compound	space group	system	theory	result
TiAl₇	C2/m, no. 12	titanium-site tantalum (TaTi), 1/9 substitution	DFT-PBEsol	lattice parameter a 4.982 angstrom; unit cell dimension b 2.875 angstrom; unit-cell parameter c 18.26 angstrom; average bond length at the dopant site (12 nearest neighbors) 2.834 angstrom; lattice volume change on a per-atom basis 0.141 %
YGaF₆	Fm3̄m, no. 225	(001) facet, slab thickness = 16.2 Å	DFT-HSE06	specific surface energy 0.67 J/m^2
Y₄SiPTeSe	P2/m, no. 10	-	DFT-PBEsol	longitudinal wave velocity of the polycrystalline aggregate 5.162 km/s; polycrystalline transverse sound velocity 3.023 km/s; Debye temperature from elastic constants 344.0 K
hexagonal VB₂	-	-	LDA (VWN)	N(E) within ~0.4 eV of E_F 0.401 states/eV per atom
NaSr₃Sb₂H	Immm, no. 71	(100) facet, slab thickness = 4.7 Å	DFT-HSE06	computed E_gap 1.34 eV
NiB₂SiO₆	R3̄, no. 148	nickel-site bismuth (BiNi), 1/7 substitution	vdW-DF-C09	total spin magnetic moment of the cell 11 μ_B; largest single-site spin moment (m_max) 1.520 μ_B
In2Al2BAs2P3	Cm	-	DFT-r2SCAN	electron band mass 0.37 m_e
YP₅	P2₁/m, no. 11	(001) facet, slab thickness = 10.3 Å	DFT-HSE06	computed E_gap 0.00 eV